DFT results

[r2SCAN + spin-orbit coupling] BaPtP2O8 [C2/m, #12]: r2SCAN gap with SOC = 2.15 eV
[r2SCAN+rVV10] YLa3Sr3Te8 [R-3m, #166]: interband imaginary permittivity ε″ at 3 eV = 7.1, interband imaginary permittivity ε″ at 5 eV = 7.7
[r2SCAN] In2PdMg5 [I4/mmm, #139]: intraband plasma frequency = 7.12 eV, rms electron group velocity at EF = 10.7 ×10⁵ m/s, resistivity–mean free path product (ρλ) = 10.9 ×10⁻¹⁶ Ω m², smallest intraband plasma frequency = 6.69 eV, largest principal value of ωp = 7.33 eV, resistivity × MFP along the best axis = 10.5 ×10⁻¹⁶ Ω m²
[r2SCAN] MnNiSi [P21/m]: nearest-neighbour Ni–Si distance = 2.25 angstrom, nearest-neighbour Mn–Si distance = 2.45 angstrom
[r2SCAN] Al2PdRhLa [P4/nmm, #129]: nearest-neighbour Rh–Al distance = 2.47 angstrom, nearest-neighbour Pd–Al distance = 2.55 angstrom, nearest-neighbour La–Rh distance = 3.25 angstrom
[r2SCAN] SnCaN2 [I-42d, #122]: EFG Vzz (N) = 3.77 ×10²¹ V/m², N quadrupolar asymmetry parameter ηQ = 0.84, magnitude of the N quadrupole coupling constant = 1.86 MHz, maximum nitrogen nuclear quadrupole resonance (NQR) frequency = 1.79 MHz
[r2SCAN] Sc4AuSeS2 [P2/m, #10]: R at λ = 450 nm = 43 %, R at λ = 550 nm = 49 %, R at λ = 633 nm = 53 %, R at λ = 650 nm = 52 %
[r2SCAN] ScNi3Si2 [P6/mmm]: volume per atom = 13 Å3/atom
[r2SCAN] YAlSi [Cmcm]: occupation n_4d per Y atom = 2.2, Y 4d-band center vs. EF (occupied states) = -2.38 eV, occupation n_3p per Al atom = 2.1, Al 3p-band center vs. EF (occupied states) = -3.99 eV, occupation n_3p per Si atom = 3.0, Si 3p-band center vs. EF (occupied states) = -2.98 eV
[r2SCAN+rVV10] SnInAg2Te4 [I-42m, #121]: EFG Vzz (Sn) = 1.63 ×10²¹ V/m², Sn quadrupolar asymmetry parameter ηQ = 0.00, EFG Vzz (Te) = -27.3 ×10²¹ V/m², Te quadrupolar asymmetry parameter ηQ = 0.98
[r2SCAN+rVV10] Ce2SiBr2 [R-3m]: cohesive energy per atom = 4.81 eV/atom, ρ_calc = 4.84 g/cm3
[r2SCAN+U+rVV10 shifted to the HSE06 gap] AuFe2TlCl8 [P-1, #2]: RI (long-wavelength limit) = 1.95, electronic dielectric constant = 3.81, RI at 589 nm = 2.05, long-wavelength Δn = 0.123, optical anisotropy Δn (589 nm) = 0.148, Abbe number = 10
[r2SCAN+rVV10] C15H11Cl2N3O2S [P-1, #2]: effective mass of electrons = 12.00 m0
[r2SCAN] GaIrRuGe [F-43m, #216], 99Ru Mössbauer spectrum: δ(Ru) relative to metallic Ru = -0.70 mm/s, nuclear quadrupole coupling constant of ruthenium = 0.00 mm/s
[r2SCAN] Ca4AgGa [C2/c]: interband imaginary permittivity ε″ at 0.5 eV = 72, interband imaginary permittivity ε″ at 0.75 eV = 47, interband imaginary permittivity ε″ at 1 eV = 32, interband imaginary permittivity ε″ at 1.25 eV = 23, interband imaginary permittivity ε″ at 1.5 eV = 17, interband imaginary permittivity ε″ at 2 eV = 9.2
[r2SCAN+rVV10] C2H7BaO8P [P21/c]: EFG Vzz (Ba) = -5.10 ×10²¹ V/m², Ba quadrupolar asymmetry parameter ηQ = 0.70, magnitude of the Ba quadrupole coupling constant = 29.1 MHz, maximum barium nuclear quadrupole resonance (NQR) frequency = 15.7 MHz, EFG Vzz (P) = 3.70 ×10²¹ V/m², P quadrupolar asymmetry parameter ηQ = 0.67